Q: What does LAK on r²SCAN geometries give for an In atom (bonded to 5 O; 3.75 Å from the defect) at an O vacancy (charge 0; the missing O was bonded to 2 Ga and 1 Zn; nearest metals Ga at 2.1 Å, Ga at 2.4 Å, Zn at 2.6 Å, In at 3.6 Å and In at 3.6 Å) in amorphous InGaZnO4 of low density (4.75 g/cm³) (remark: such values missed their lab check, which had only other elements; a learned potential made the glass)?
A: The quadrupole coupling constant C_Q of ¹¹⁵In is 275 MHz.